Simulation summary

crystal & system & functional & remark & enthalpy at 298 K with respect to the infinitely separated reactants [kJ/mol] \\
\hline
the reactant complex of the gas-phase silylation Hf(N(CH3)2)3Cp + SiH4 → Hf(N(CH3)2)2(SiH3)Cp + HN(CH3)2 & singlet & ωB97M-V//ωB97X-D3(BJ) & not checked against measurements & -5.7 \\
the reactant complex of the gas-phase abstraction W((CH3)3CN)2(N(CH3)2)2 + OH → W((CH3)3CN)2(CH3NCH2)(N(CH3)2) + H2O & doublet & ωB97M-V//ωB97X-D3(BJ) & not checked against measurements & -165.0 \\
product complex of the gas-phase ligand exchange Ni(CH2CHCH2)Cp + GeH4 → NiHCp + GeH3CH2CHCH2 & singlet & ωB97M-V//ωB97X-D3(BJ) & not checked against measurements & -2.0 \\
post-reaction complex for the gas-phase ligand metathesis Hf(CH3O)4 + Zn(C2H5)2 → Hf(C2H5)(CH3O)3 + Zn(C2H5)(CH3O) & singlet & r2SCAN-D4//ωB97X-D3(BJ) & not checked against measurements & -57.3 \\
the reactant complex of the gas-phase insertion SiCl(CH3)3 + GeH2 → CH3Si(CH3)2GeH2Cl & singlet & PBE0-D3(BJ)//ωB97X-D3(BJ) & not checked against measurements & -48.6 \\
entrance-channel complex of the gas-phase AlH(CH3)2 + CH3CH2OH → Al(CH3CH2O)(CH3)2 + H2 protolysis & singlet & ωB97M-V//ωB97X-D3(BJ) & not checked against measurements & -86.6 \\
the product complex of the gas-phase abstraction Nb(CH3O)5 + NH2 → Nb(CH3O)4(HCHO) + NH3 & doublet & ωB97M-V//ωB97X-D3(BJ) & not checked against measurements & -123.7 \\
initial complex of Si(CH3)(OCH3)3 with Al(CH3)3 on the gas-phase ligand-exchange pathway to Si(CH3)2(OCH3)2 + Al(CH3O)(CH3)2 & singlet & PBE0-D3(BJ)//ωB97X-D3(BJ) & not checked against measurements & -78.0 \\
reactant complex of the gas-phase ligand exchange Ir(acac)3 + AlH3 → IrH(acac)2 + AlH2(acac) & singlet; acac: acetylacetonate & r2SCAN-D4//ωB97X-D3(BJ) & not checked against measurements & -86.7 \\
post-reaction complex for the gas-phase ligand metathesis BHCl2 + AlH3 → BH2Cl + AlH2Cl & singlet & ωB97M-V//ωB97X-D3(BJ) & not checked against measurements & -207.5 \\
initial complex of YCl3 with SiH(CH3)3 on the gas-phase ligand-exchange pathway to YHCl2 + SiCl(CH3)3 & singlet & PBE0-D3(BJ)//ωB97X-D3(BJ) & not checked against measurements & -67.4 \\
post-reaction complex for the gas-phase ligand metathesis AlHF2 + SiH4 → AlH2F + SiH3F & singlet & PW6B95-D3(BJ)//ωB97X-D3(BJ) & not checked against measurements & 7.9 \\
post-reaction complex for the gas-phase ligand metathesis SnHCl3 + AlH3 → SnH2Cl2 + AlH2Cl & singlet & ωB97M-V//ωB97X-D3(BJ) & not checked against measurements & -146.0 \\
intermediate of the gas-phase ligand exchange Rh(hfac)(CO)2 + Si2H6 → RhH(CO)2 + CF3C(O)CHC(CF3)OSiH2SiH3 & singlet, whose only reacting bonds are the old Rh-O and the new Rh-H; hfac: hexafluoroacetylacetonate & PBE0-D3(BJ)//ωB97X-D3(BJ) & not checked against measurements & -11.3 \\
product complex of the gas-phase silylation Mo(CH2CHCH2)Cp(CO)2 + SiHCl3 → Mo(SiCl3)Cp(CO)2 + CH3CHCH2 & singlet & r2SCAN-D4//ωB97X-D3(BJ) & not checked against measurements & -47.1 \\
the reactant complex of the gas-phase addition Nb((CH3)3CN)(N(CH3)2)3 + BH3 → NbH(BH2NC(CH3)3)(N(CH3)2)3 & singlet & PW6B95-D3(BJ)//ωB97X-D3(BJ) & not checked against measurements & -199.5 \\
precursor complex for the gas-phase SiHCl3 + GeH2 → GeH3SiCl3 insertion & singlet & ωB97M-V//ωB97X-D3(BJ) & not checked against measurements & -27.4 \\
the reactant complex of the gas-phase protolysis InCl3 + (CH3)2NNH2 → In(CH3N(CH3)NH)Cl2 + HCl & singlet & PBE0-D3(BJ)//ωB97X-D3(BJ) & not checked against measurements & -139.0 \\
entrance-channel complex of the gas-phase MoCl5 + PH3 → Mo(PH2)Cl4 + HCl protolysis & doublet & PW6B95-D3(BJ)//ωB97X-D3(BJ) & not checked against measurements & -64.8 \\
intermediate formed when IrCl(CO)3 undergoes gas-phase ligand exchange with SiH2Cl2 to yield IrH(CO)3 and SiHCl3 & singlet, whose only reacting bonds are the old Ir-Cl and the new Ir-H & ωB97M-V//ωB97X-D3(BJ) & not checked against measurements & -73.0 \\
pre-reaction adduct for gas-phase formation of Si(OH)(OCH3)2(CH2CH2CH3) and Si(OCH3)(OSiH3)3 from Si(OCH3)3(CH2CH2CH3) and Si(OH)(OSiH3)3 & singlet; second reactant: a molecular model of a lone silanol; surface modeled: silica & r2SCAN-D4//ωB97X-D3(BJ) & not checked against measurements & -53.2 \\
product complex of the gas-phase protolysis Rh(EtCp)(CO)2 + PH3 → Rh(PH2)(CO)2 + EtCpH & singlet; EtCpH: 1-ethylcyclopentadiene & PBE0-D3(BJ)//ωB97X-D3(BJ) & not checked against measurements & 28.4 \\
gas-phase MoCl4 + Si2Cl6 silylation product complex before separation into Mo(SiCl3)Cl3 and SiCl4 & triplet & r2SCAN-D4//ωB97X-D3(BJ) & not checked against measurements & -20.5 \\
initial complex of GeH3Cl with AlH3 on the gas-phase ligand-exchange pathway to GeH4 + AlH2Cl & singlet & r2SCAN-D4//ωB97X-D3(BJ) & not checked against measurements & -44.3 \\
post-reaction complex for the gas-phase ligand metathesis SiHCl2CH3 + Al(CH3)3 → SiCl2(CH3)2 + AlH(CH3)2 & singlet & PBE0-D3(BJ)//ωB97X-D3(BJ) & not checked against measurements & -53.0 \\
the reactant complex of the gas-phase protolysis NbF2I3 + HI → NbFI4 + HF & singlet & r2SCAN-D4//ωB97X-D3(BJ) & not checked against measurements & -2.7 \\
post-reaction adduct of the vapor-phase protonolysis Zr(N(CH3)2)4 + HCOOH → Zr(N(CH3)2)3(HCOO) + HN(CH3)2 & singlet & PBE0-D3(BJ)//ωB97X-D3(BJ) & not checked against measurements & -168.2 \\
entrance-channel complex of the gas-phase MoO2Cl2 + CH3SH → MoO2(CH3S)Cl + HCl protolysis & singlet & r2SCAN-D4//ωB97X-D3(BJ) & not checked against measurements & -34.9 \\
entrance-channel complex of the gas-phase ScBr2Cl + HCl → ScBrCl2 + HBr protolysis & singlet & ωB97M-V//ωB97X-D3(BJ) & not checked against measurements & -58.1 \\
reactant-side complex in the gas-phase protolytic ligand exchange TaBr5 + (CH3)3CNH2 → Ta((CH3)3CNH)Br4 + HBr & singlet & ωB97M-V//ωB97X-D3(BJ) & not checked against measurements & -123.4 \\
reactant-side complex in the gas-phase protolytic ligand exchange ReF6 + (CH3)3CNH2 → Re((CH3)3CNH)F5 + HF & doublet & ωB97M-V//ωB97X-D3(BJ) & not checked against measurements; strong spin-orbit coupling is left out & -74.7 \\
initial complex of RuF5 with SiCl4 on the gas-phase ligand-exchange pathway to RuClF4 + SiCl3F & quartet & PW6B95-D3(BJ)//ωB97X-D3(BJ) & not checked against measurements & -64.6 \\